Simulation summary

| crystal | symmetry | system | theory | remark | result |
|---|---|---|---|---|---|
| rs-AlN with 12.5 cation% Zn and 4.17 cation% W | - | stress-free, one quasi-random Al40Zn6W2N48 cell | r2SCAN+rVV10 | this method missed its lab check | energy relative to the wurtzite phase 297.5 meV per formula unit |
| amorphous Ga-Zn-O with Ga:Zn = 5:1 | - | mean spectrum of 8 random O atoms, defect-free, quenched sample 2, 1 eV broadening, energy scale calibrated to ZnO's measured peak | r2SCAN with half a core hole | such values missed their lab check; a learned potential made the glass | onset of the O K-edge absorption (where the cross-section reaches 0.25 Mb) 532.80 eV; centroid of the O K-edge absorption (over 528 to 548 eV) 539.32 eV; peak energy of the O K-edge absorption (the only peak) 537.6 eV |
| reaction iPr-amd* → CH3CH(CH3)NC(CH3)N* + CH3CHCH3* on Al/Cu-terminated θ-CuAl2(101) | - | iPr-amd: N,N'-diisopropylacetamidinate | optB88-vdW//rev-vdW-DF2 | not checked against measurements | reaction energy (each species adsorbed separately) -0.50 eV |
| gaseous AlHBr | - | name: bromohydridoaluminium | binary-encounter-Bethe (BEB) theory on G0W0 levels//ωB97X-D3(BJ) | not checked against measurements | electron-impact ionization rate coefficient (Maxwellian electrons, kT = 2 eV) 4.6e-16 m³/s; electron-impact ionization rate coefficient (Maxwellian electrons, kT = 3 eV) 3.2e-15 m³/s; electron-impact ionization rate coefficient (Maxwellian electrons, kT = 5 eV) 1.8e-14 m³/s; electron-impact ionization rate coefficient (Maxwellian electrons, kT = 10 eV) 7.6e-14 m³/s |
| wurtzite AlN | P63mc | C on N's site next to Zr on Al's site, charge 0, atom: C with 3 Al at 1.92 Å and 1 Zr at 2.04 Å, part of the defect | r2SCAN ΔSCF | such values missed their lab check | core-level C 1s binding-energy shift (relative to C on N's site at charge -1) 0.99 eV; initial-state part of the C 1s shift (relative to C on N's site at charge -1) 1.16 eV; final-state (screening) part of the C 1s shift (relative to C on N's site at charge -1) -0.17 eV |
| Ni2Al3 | P-3m1 | D513 structure, in shear on (0001) along [-12-10], other stresses relaxed | r2SCAN meta-GGA | the indices depend on the axes' setting, which may be turned 180° about c from the usual one | true shear stress (at 1.4% shear strain) 1.45 GPa; true shear stress (at 3.5% shear strain) 3.58 GPa; true shear stress (at 7% shear strain) 6.99 GPa; true shear stress (at 10.5% shear strain) 10.2 GPa; true shear stress (at 14% shear strain) 13.1 GPa; true shear stress (at 17.5% shear strain) 15.3 GPa |
| pristine nickel (111) substrate | - | surface Ni atom (bonded to 9 Ni, and to Mo of the adsorbate; level with the adsorbate-free surface's top heavy atom) beside the adsorbed product of the step MoO2Cl2 → MoO2Cl* + Cl*, coverage 1.20 per nm² | RPBE ΔSCF on r2SCAN+rVV10 geometries | its lab check passed, but had no case like this; the product may have lower forms; about the mean of a spin-split line | core-level Ni 2p3/2 binding-energy shift (relative to the substrate's own line) 0.44 eV |
| GaN(0001) with 0.75 ML OH and 0.25 ML H2O together capping every top Ga atom | - | F atom (in F6Mo; bonded to Mo, and to Ga of the surface; one of 2 alike) of reacted MoF6 (turned into F6MoO (with O from the slab, on Ga)), coverage 0.95 per nm² | r2SCAN ΔSCF on r2SCAN+rVV10 geometries | not checked against measurements; the slab has an unscreened polarization field; the surface is metastable, as it has a lower form; other products may be lower | core-level F 1s binding-energy shift (relative to F bonded to Mo in gaseous MoF6) -3.17 eV; initial-state part of the F 1s shift (relative to F bonded to Mo in gaseous MoF6) -1.87 eV; final-state (screening) part of the F 1s shift (relative to F bonded to Mo in gaseous MoF6) -1.30 eV |
| β-Si3N4(0001) (NH2: 6.0 nm⁻², NH: 6.0 nm⁻²) | - | band of the scissor of NH2 bonded to Hf and Si (3 modes per cell) at the reacting site before the step N-HfCl3* + N2H4 → N-HfCl2(NHNH2)* + HCl (earlier: HfCl4 binds at N-H and loses Cl as HCl), 1.5 nm² cell | DFT (PBEsol) | not checked against measurements; rough, from few k-points | infrared intensity (per cell, summed over both in-plane directions) 16 km/mol |
| diamond-cubic Ge | Fd-3m | Bi on Ge's site next to S on Ge's site, at the measured lattice, charge -1, Cs symmetry, local vibrational mode: the highest of 2, an asymmetric Ge-S-Ge stretch | HSE06 hybrid DFT | - | harmonic wavenumber (64-site cell, one k-point) 391 cm-1 |
| O adsorbed on clean InP(110), coverage 16.3 nm⁻² | - | reaction 1/2 O2(g) → O(surface), 1.47 nm² cell | rev-vdW-DF2//r2SCAN+rVV10 | r2SCAN+rVV10 missed its lab check on metals; a rebuilt layer, which a real surface needn't reach | mean reaction energy (from zero up to this coverage) -2.93 eV; mean reaction energy (from 12.2 per nm² up to this coverage) -2.80 eV |
| reaction Ti(CH3)2(Cp)* → Ti(CH3)(Cp)* + CH3* on Si/Ti-terminated Ti5Si3(0001) | - | - | harmonic transition-state theory on r2SCAN+rVV10//rev-vdW-DF2 | the same calculation in rev-vdW-DF2 missed its lab check on barriers; run without spin, with rev-vdW-DF2's change with spin added; the program warned about an electronic state; the barrier may be far too high, as the path may not begin at the reactant's lowest pose | log10 of the forward rate constant in s⁻¹ (200 °C) 7.1; log10 of the forward rate constant in s⁻¹ (300 °C) 8.0; log10 of the forward rate constant in s⁻¹ (400 °C) 8.6; log10 of the backward rate constant in s⁻¹ (300 °C, per site at unit coverages) 0.8 |
| BN | F-43m | interstitial Cr, neutral | DFT (PBEsol) | from a small supercell, whose images affect the defect strongly; rough, as a distortion around the defect is nearly unstable | stretching force constant between Cr and B (the nearest B) 21.1 eV/Å²; stretching force constant between Cr and B (the 2nd to 3rd nearest B) 19.6 eV/Å²; stretching force constant between Cr and B (the 4th nearest B) 17.8 eV/Å²; stretching force constant between Cr and N (the 2 nearest N) 17.5 eV/Å²; stretching force constant between Cr and N (the 3rd nearest N) 16.2 eV/Å²; stretching force constant between Cr and N (the 4th to 5th nearest N) 15.9 eV/Å² |
| free-standing (011) slab of polar orthorhombic (Pca21) ZrO2 with 8 cation layers | - | polar axis c, with 1 × (3 O replaced by 2 N) on each face per 38 Å² cell | PBEsol on r2SCAN+rVV10 geometries | not checked against measurements | vacuum level at the polarization's positive face minus that at its negative face -0.49 eV |
| MgZnO2 (space group 26, Pmc2₁) with an Hf concentration of 6.6×10²⁰ cm⁻³ on Mg sites (3.12% of them) | - | ordered alloy, periodic array of neutral dopants, at the undoped r2SCAN lattice, no spin-orbit coupling | r2SCAN meta-GGA | the same calculation in HSE06 missed its lab check | theoretical change in the band gap (undoped host with as many electrons in jellium) -0.030 eV; rise of the absorption edge (undoped host with as many electrons in jellium) 1.085 eV; optical effective mass (undoped host with as many electrons in jellium) 0.504 m_e; unscreened plasma energy (undoped host with as many electrons in jellium) 1.90 eV |
| interstitial C in the subsurface of Sc-terminated ScSi(010) | - | axes c < a < b, 1.7 C atoms/nm², most stable site 2.15 to 4.3 Å deep | r2SCAN+rVV10 on rescaled rev-vdW-DF2 geometries | the same calculation in rev-vdW-DF2 missed its lab check on pure metals; run without spin, though it may be magnetic | absorption energy (C taken from gaseous CH4 minus 2 H2, negative if exothermic) 2.14 eV; energy relative to C on the surface -0.53 eV |
| SiH4* on Si-terminated HfSi(210) (cell axes b < c < a) | - | - | optB88-vdW//rev-vdW-DF2 | the same calculation in rev-vdW-DF2 missed its lab check | adsorption energy (negative if bound) -1.14 eV |
| vacuum-separated Hf0.5Zr0.5O2 (001) slab containing 2 cation planes and constructed from the antipolar orthorhombic structure (space group Pbca) | - | indexed on a 10.0 × 5.2 × 5.1 Å cell, Hf and Zr in alternate planes, bare | r2SCAN+rVV10 | this method missed its lab check; the film left that phase as it relaxed, and what it became depends on the search | change from the bulk in the spacing between cation layers 1 and 2 (counted from the surface, mean of both faces) 9.1 % |
| the aqueous cleavage of the Ti-O bond of Ti(OH)F2-OTi(OH)3 (a cluster model of TiO2) by HF2⁻ | - | 3 further explicit waters, etchant at 1 mol/L, a path on which the metal first binds the new group | PBE0-D3(BJ)/SMD//B3LYP-D4 | this method missed its lab check; includes the metal's uptake of water; the metal may hold too few waters; forms with a further bridge, which can be much lower, were left out | Gibbs energy of the third intermediate relative to the separated reactants (with the bond whole and a new group other than water on the metal, 25 °C) -35.8 kJ/mol; Gibbs energy of the fourth transition state relative to the separated reactants (Ti-O breaks, 25 °C) -11.0 kJ/mol; Gibbs energy of the product complex relative to the separated reactants (25 °C) -30.7 kJ/mol |
| tantalum carbide (TaC) | No. 225 | K diffusion via vacancies, on Ta's site, paired with a vacancy of Ta | PBEsol on r2SCAN geometries | the same calculation in r2SCAN missed its lab check | activation energy of diffusion at a fixed vacancy concentration 5.67 eV |
| tantalum (Ta) | No. 136 | He in an interstitial position (He_i), another low site, He next to 4 Ta, 1.83 Å from the nearest ideal Ta site | r2SCAN meta-GGA | not checked against measurements | relative energy (above r2SCAN's most stable site, which has He next to 4 Ta; without zero-point energy) 0.01 eV |
| alpha-alumina | - | H–Ca defect pair (H_i–Ca_Al), charge +2, spin 1, about C1 symmetry, nucleus: O with 4 Al at 1.87 to 2.19 Å and 1 O at 2.15 Å, with the most spin | PBEsol on HSE06 geometries | - | isotropic ¹⁷O hyperfine coupling a -16.9 MHz; axial ¹⁷O hyperfine coupling b (A∥ = a + 2b) -34.0 MHz; quadrupole coupling eQVzz/h of ¹⁷O -6.68 MHz; net spin on the atom (in its Voronoi cell) 0.423 electrons |
| (100) face of β-ZrF4 | - | ligand transfer F* + CH3COCl → Cl* + CH3COF, which hands Cl to a top Zr atom (originally bonded to 6 F), 1.54 nm² cell | r2SCAN+rVV10 | this method missed its lab check on barriers; a higher saddle may lie on the way; a lower path may exist | activation barrier (from the adsorbed state) 0.97 eV; transition-state energy (relative to the separated reactants) -0.34 eV; reverse barrier (from an intermediate) 0.09 eV; overall barrier (largest rise from any state to a later one, desorption included) 1.40 eV |
| 2H-phase MoSe2 (P63/mmc) with 2.08% Te-for-Se substitution (dopant concentration 6.7×10²⁰ cm⁻³) | - | bulk layered crystal, periodic array of neutral dopants, at the undoped r2SCAN+rVV10 lattice, no spin-orbit coupling | TASK on r2SCAN+rVV10 geometries | not checked against measurements | shift of the valence band edge on doping (aligned at the host's cores) 0.003 eV; spectral weight kept by the valence band edge 100 %; share of the valence band edge on Te 0.6 %; shift of the conduction band edge on doping (aligned at the host's cores) -0.017 eV; spectral weight kept by the conduction band edge 96 %; share of the conduction band edge on Te 1.1 % |
| Al-terminated γ-TiAl(110) with subsurface interstitial B | - | indices of the four-atom cell, 1.5 B atoms/nm², most stable site 2.15 to 5 Å deep | BEEF-vdW on rescaled rev-vdW-DF2 geometries | the same calculation in rev-vdW-DF2 missed its lab check on pure metals | absorption energy (B taken from gaseous BH3 minus 3/2 H2, negative if exothermic) -0.59 eV; energy relative to B on the surface -0.39 eV |
| hydrogen interstitial defect in a-Ga-Zn-O, Ga/Zn = 1/5 | - | 150-atom sample no. 2 | HSE06 + transition-state theory with r2SCAN prefactors | a learned potential made the glass; the activation energy is too high, to judge by measurements | log10 of the defect's diffusivity in cm²/s (at 100 °C, Fermi level at the conduction band minimum, with trapping at charge -1) -22.2; log10 of the defect's diffusivity in cm²/s (at 200 °C, Fermi level at the conduction band minimum, with trapping at charge -1) -17.7; log10 of the defect's diffusivity in cm²/s (at 300 °C, Fermi level at the conduction band minimum, with trapping at charge -1) -14.7; log10 of the defect's diffusivity in cm²/s (at 400 °C, Fermi level at the conduction band minimum, with trapping at charge -1) -12.6 |
| cubic yttrium oxide | - | Ge–Ge defect pair (Ge_Y–Ge_Y), in its lowest form at each charge | HSE06 hybrid DFT | not checked against measurements | change in formation energy at a hydrostatic volume change of -1.5% (charge 0) -83 meV; change in formation energy at a hydrostatic volume change of +1.5% (charge 0) 58 meV; change in formation energy at -2% biaxial strain in the (001) plane in the most favourable orientation (charge 0) -206 meV; change in formation energy at +2% biaxial strain in the (001) plane in the most favourable orientation (charge 0) 0 meV; change in formation energy at -1% strain under uniaxial stress along [110] in the most favourable orientation (charge 0) -59 meV; change in formation energy at +1% strain under uniaxial stress along [110] in the most favourable orientation (charge 0) -17 meV |
| gaseous SiMeBr2 | - | name: dibromo(methyl)silicon | binary-encounter-Bethe (BEB) theory on G0W0 levels//ωB97X-D3(BJ) | not checked against measurements | electron-impact ionization rate coefficient (Maxwellian electrons, kT = 2 eV) 5.5e-16 m³/s; electron-impact ionization rate coefficient (Maxwellian electrons, kT = 3 eV) 4.2e-15 m³/s; electron-impact ionization rate coefficient (Maxwellian electrons, kT = 5 eV) 2.5e-14 m³/s; electron-impact ionization rate coefficient (Maxwellian electrons, kT = 10 eV) 1.2e-13 m³/s |
| clean bixbyite In2O3(111) surface | - | etch step CCl4(g) → CCl3 (near the surface, with no covalent bond to it) + Cl (on 2 In), where the CCl3 is held as a cation (CCl4 breaking its C-Cl bond), 1.78 nm² cell | r2SCAN+rVV10 | - | zero-point correction to the activation barrier (from the adsorbed state) -0.02 eV; zero-point correction to the transition-state energy (relative to the separated reactants) 0.00 eV; zero-point correction to the adsorption energy before reaction 0.02 eV; zero-point correction to the reaction energy (from the separated reactants to the product) 0.01 eV |
| Ga2O3 in the amorphous state | - | Ga atom (bonded to 5 O; 3.81 Å from the defect) at an O vacancy (charge 0; the missing O was bonded to 3 Ga; nearest metals Ga at 1.6 Å, Ga at 1.7 Å, Ga at 1.8 Å, Ga at 3.2 Å and Ga at 3.4 Å) | r2SCAN meta-GGA | not checked against measurements; a learned potential made the glass; with the core hole its sign may differ | initial-state Ga 1s binding-energy shift (relative to its element's mean in the defect-free film) 0.00 eV; initial-state Ga 1s binding-energy shift (relative to the same atom without the defect) 0.13 eV |
| α-cristobalite SiO2(101) surface with 4.9 single silanol groups/nm² | - | reaction O-SiH2(NEt2)* + H2O → O-SiH(NEt2)(OH)* + H2 (co-reactant's ligand exchange; following O-H* + SiH2(NEt2)2 → O-SiH2(NEt2)* + HNEt2; the grafted Si is bonded to one O of the surface), 1.63 nm² cell | transition-state theory on HSE06-D3(BJ)//r2SCAN+rVV10 with a CCSD(T) cluster correction | r2SCAN+rVV10 missed its lab check on barriers; a higher saddle may lie on the way | log10 of the rate constant of crossing the barrier in s⁻¹ (from the adsorbed state, 300 °C) -3.5; log10 of the rate constant of crossing the barrier in s⁻¹ (from the adsorbed state, 400 °C) -1.3 |
| pristine (111) facet of Ir | - | ordered monolayer of the alkyne C20H38 (R-C≡CH → RCC* + ½ H2, R = octadecyl), 4.49 molecules per nm², 2 per cell | r2SCAN+rVV10 on rev-vdW-DF2 geometries | not checked against measurements | work function of the uncoated surface 5.64 eV |